RPBE//r2SCAN+rVV10 predicts that GaN(10-10), with one NH2 on each top Ga and one H on each top N, after replacing 2.0 NH2 per nm² by F (0.99 nm² cell) has a shift of the vacuum level from the unmodified surface, relative to the potential deep in the slab of 0.60 eV.
rev-vdW-DF2//r2SCAN+rVV10 predicts that initially clean anatase TiO₂(001) after adsorption of 0.8 HF/nm² (lateral cell area of 1.28 nm²) (remark: a rebuilt layer, which a real surface needn't reach; the starting surface has a lower form) has a shift of the vacuum level from the unmodified surface, relative to the potential deep in the slab of 0.46 eV.
r2SCAN+rVV10 gives germanium (111), monolayer hydrogen-terminated (one H per top Ge atom), after 2.4 H per nm² are replaced by bromine (lateral cell area of 1.25 nm²) (remark: this method missed its lab check on level shifts) a shift of the vacuum level from the unmodified surface, relative to the potential deep in the slab of 0.77 eV.
r2SCAN+rVV10 predicts that initially clean β-Si₃N₄(101̄0) with 9.1 H/nm² adsorbed (lateral cell area of 1.32 nm²) (remark: a rebuilt layer, which a real surface needn't reach) has a shift of the vacuum level from the unmodified surface, relative to the potential deep in the slab of -1.39 eV.